crystal, symmetry, case, method, result
La₂RuAlO₆, P4/mmm, -, PBEsol, density of states within about 0.2 eV of the Fermi level 0.339 states/eV per atom; spin polarisation near the Fermi level -10.48 %; largest spin moment on one atom 0.209 μB
InGaY₂N₄, P4̄2m, (100) plane strained biaxially by +0.75%, PBE0@PBE, calculated smallest direct gap 2.216 eV